Calculated properties

r2SCAN+D4, for the best-conducting or the mean polarisation predicts that Bi$_2$Ti$_2$PoS$_4$ in #187 (remark: above a zero of ε1 at 1.87 eV that is too damped to count) has a lowest plasmon energy (best-conducting or mean polarization) of 8.14 eV.
r2SCAN, for the best-conducting or the mean polarisation gives MoSi in #221 a lowest plasmon energy (best-conducting or mean polarization) of 3.05 eV.
PBEsol, for the best-conducting or the mean polarisation predicts that Mg$_2$P in #225 (wavelength: 532, thickness: 10) has a lowest plasmon energy (best-conducting or mean polarization) of 2.65 eV.
r2SCAN+rVV10, for the best-conducting or the mean polarisation gives Rb$_2$C$_6$H in #164 a lowest plasmon energy (best-conducting or mean polarization) of 2.49 eV.
r2SCAN, for the best-conducting or the mean polarisation gives YGaAl in #187 a lowest plasmon energy (best-conducting or mean polarization) of 13.84 eV.
r2SCAN, for the best-conducting or the mean polarisation predicts that Tl2MgCl2 in R-3m has a lowest plasmon energy (best-conducting or mean polarization) of 3.99 eV.
r2SCAN+rVV10, for the best-conducting or the mean polarisation gives Au3InSb2 in Cmcm a lowest plasmon energy (best-conducting or mean polarization) of 12.37 eV.
r2SCAN, for the best-conducting or the mean polarisation predicts that Li$_5$ZnAlSn in #160 has a lowest plasmon energy (best-conducting or mean polarization) of 1.96 eV.
r2SCAN, for the best-conducting or the mean polarisation predicts that Ti$_2$NbSb in #131 has a lowest plasmon energy (best-conducting or mean polarization) of 19.30 eV.
r2SCAN, for the best-conducting or the mean polarisation gives NaCu$_4$S$_4$ in #164 a lowest plasmon energy (best-conducting or mean polarization) of 1.52 eV.
PBEsol, for the best-conducting or the mean polarisation gives Li$_2$HgAl in #123 (wavelength: 350, thickness: 10) a lowest plasmon energy (best-conducting or mean polarization) of 10.22 eV.
r2SCAN+rVV10, for the best-conducting or the mean polarisation gives NaMgSn in #194 a lowest plasmon energy (best-conducting or mean polarization) of 3.48 eV.